Ti₃CN₂ (Immm), (011) face, half a layer of Ti termination above N, Ti and C | r2SCAN | electron work function: 2.26 eV
Pt₅AgSi (P4/mmm), (101) face, Pt termination above Pt and Pt | r2SCAN | electron work function: 5.14 eV
Sr₁₃Si₁₄O (C2/m), (001) face, SrO termination above Si | r2SCAN | electron work function: 2.38 eV
FeN (iron mononitride) (F4̄3m), (111) face, N termination above Fe | r2SCAN | electron work function: 6.05 eV
TbPt₂Sn (P6₃/mmc), (0001) face, half a layer of Pt termination above Sn | r2SCAN | electron work function: 4.47 eV
ZrAg₂ (I4/mmm), (110) face, ZrAg₂ termination above ZrAg₂ | r2SCAN | electron work function: 4.42 eV
HgIn (R3̄m), (101̄1) face, Hg termination above In | r2SCAN | electron work function: 4.12 eV
YPt2Si2 (P4/nmm), (100) surface, ending in YPt2Si2 over YPt2Si2 | r2SCAN | electron work function: 4.32 eV
TiMoC₂ (R3̄m), (101̄1) face, half a layer of Ti termination above C | r2SCAN | electron work function: 2.70 eV
SrNiSi3 (I4mm), (001) surface, ending in Sr over Si | r2SCAN | electron work function: 2.17 eV
MgMnPd₆ (I4mm), (001) face, MgPd termination above 2 Pd | r2SCAN | electron work function: 4.36 eV
BiHgN (P1̄), (010) face, 4 N termination above Bi₂Hg | r2SCAN+rVV10 | electron work function: 3.66 eV
AgIn2AsSe2 (I-4m2), (103) surface, ending in half a plane of AsSe2 over AgIn2 | r2SCAN+rVV10 | electron work function: 4.63 eV
EuC₂ (europium dicarbide) (I4/mmm), (101) face, half a layer of C termination above half a layer of C and Eu | r2SCAN | electron work function: 5.30 eV
LaRu2GeP (I4mm), (001) surface, ending in La over P | r2SCAN | electron work function: 2.55 eV
YbGa₂Al₂ (I4/mmm), (103) face, Al termination above Ga | r2SCAN | electron work function: 4.14 eV
pyrite-type palladium diantimonide, (111) face, 3 Sb termination above Sb | r2SCAN | electron work function: 4.49 eV
La₄NiSn₈ (Pmm2), (010) face, half a layer of La₂Sn₄ termination above La₂NiSn₄ | r2SCAN | electron work function: 3.28 eV
Mo₅Ge₃ (I4/mcm), (110) face, 2 Ge termination above 2 Mo | r2SCAN | electron work function: 4.76 eV
Sc3CuO (Cmcm), (010) surface, ending in Sc over 2 O | r2SCAN | electron work function: 2.74 eV
TiCoPtZn (F4̄3m), (111) face, half a layer of Co termination above Zn | r2SCAN | electron work function: 4.07 eV
SrRu₂As₂ (I4/mmm), (103) face, Ru termination above As | r2SCAN | electron work function: 3.87 eV
V₆SiSb (Pm3̄), (110) face, SiSb termination above V | r2SCAN | electron work function: 4.65 eV
BaCaAg2As2 (P-3m1), (0001) surface, ending in half a plane of Ba over As | r2SCAN+rVV10 (remark: The ionisation energy lies outside the usual range, so it may be wrong) | electron work function: 1.73 eV